Computed values

Compound & Case & Method & Remark & Quadrupole coupling C_Q of ¹⁷O [MHz] & Field-gradient asymmetry η \\
\hline
melt-quenched amorphous InGaZnO$_{4}$ (quench rate 3 K/ps) & O atom (of a hydroxyl; neighbours Zn at 2.13 Å (which has 4 O), In at 2.20 Å (6 O), In at 2.20 Å (5 O); H at 0.980 Å; 0.98 Å from the defect) at an O vacancy holding two H (charge +2; as one H on metal and a hydroxyl; the missing O was bonded to 2 In and 1 Ga; nearest metals Ga at 1.9 Å, In at 2.0 Å, In at 2.3 Å, Ga at 3.3 Å and Zn at 3.6 Å) & DFT (r2SCAN) & such values missed their lab check; a learned potential made the glass & -5.61 & 0.48 \\